First-principles data

| formula | space group | system | method | result |
|---|---|---|---|---|
| wurtzite MgTe | P63mc | (11-20) surface, 11.4 Å film | GGA-PBEsol | surface energy σ 0.34 J m-2 |
| BaPb | Cmcm | (010)-oriented surface, 19.4 Å slab | GGA-PBE | density of states N(E) averaged over approximately EF ± 0.2 eV 0.390 states/eV per atom |
| magnesium titanium trioxide | C2/m | (001)-oriented surface, 5.9 Å slab | DFT-LDA | electron affinity (EA) 3.63 eV |
| diantimony triselenide | Pnma | two-dimensional (2D) nanosheet, 2-layer | PBE+D3(BJ) | cleaving energy 0.55 J m-2 |